Simulation summary

DFT-HSE06 predicts that an interstitial H atom in orthorhombic HgZn₃Te₄ (space group Pmn2₁) has a (+1/−1) level relative to the valence band maximum of 0.96 eV and a (+1/−1) level's depth below the conduction band minimum of 0.69 eV.
DFT-HSE06 gives antisite S on the Zn sublattice in cubic Zn₄SeS₃ (space group P4̄3m) a (+2/+1) level relative to the valence band maximum of 0.22 eV, a (+2/+1) level's depth below the conduction band minimum of 2.84 eV, a (+1/0) level relative to the valence band maximum of 0.74 eV, a (+1/0) level's depth below the conduction band minimum of 2.32 eV, a (0/−1) level relative to the valence band maximum of 1.87 eV and a (0/−1) level's depth below the conduction band minimum of 1.19 eV.
r2SCAN+U gives a random solid solution of V₀.₇₅Ru₀.₂₅O₂ (space group Pmma) (remark: The cell didn't keep the structure that is given, since the atoms of one kind of site moved 0.13 Å together, so its values are those of a distorted form) an E_form of -2.15 eV per atom.
DFT-HSE06 predicts that a missing P atom adjacent to a substitutional O impurity at the P site in GaP (remark: the host may rearrange around O_P–v_P(0); O_P–v_P can rearrange into a lower defect) has a M_tot (q = 0) of 0 μ_B.